Simulation summary

Formula, Space group, Case, Method, Remark, Lattice thermal conductivity (LTC) at T = 200 K [W/(m K)], Lattice thermal conductivity (LTC) at T = 400 K [W/(m K)], Lattice thermal conductivity (LTC) at T = 600 K [W/(m K)]
zinc-blende aluminum antimonide, -, "S_Sb, net charge +1 per defect, number density 1 x 10^20/cm^3, scattering by free charge carriers excluded", PBEsol (partly with r2SCAN force constants) + T-matrix and Boltzmann transport, the same calculation in r2SCAN missed its lab check on dopants that give free carriers; the defect's scattering is probably a little low, 37.5, 19.6, 13.0
zinc-blende GeSi, F-43m, "O on Ge's site, ordered model, charge -1, 1 unpaired electron, O relaxed off the site, like an interstitial beside a vacancy, no free-carrier scattering, 1e20 defects/cm³", r2SCAN + T-matrix and Boltzmann transport, "this method missed its lab check on dopants that give free carriers; leaves out scattering by the defect's spin or reorientation; the real, disordered material conducts heat much less well", 44.7, 27.5, 21.5